{"compound": "AlCl adsorbed on Rh(111)", "method": "rev-vdW-DF2", "shortest Al–Rh bond length between adsorbate and surface [angstrom]": 2.46, "r(Al–Cl) within the adsorbate [angstrom]": 2.10}
{"compound": "[Al(CH₃CH(CH₂)CH₃)2Cl] adsorbed on the RhAl(110) slab with both Al and Rh in its terminating layer", "method": "rev-vdW-DF2", "remark": "an adsorbate has partly split", "shortest Al–Rh bond length between adsorbate and surface [angstrom]": 2.51, "d_min(Al_ads-Al_surf) [angstrom]": 3.10, "shortest Cl–Al bond length between adsorbate and surface [angstrom]": 2.46, "shortest Cl–Rh bond length between adsorbate and surface [angstrom]": 2.59, "r_max(Al–C), adsorbate-internal bonds [angstrom]": 2.01, "length of the longest C-C bond within the adsorbed species [angstrom]": 1.53}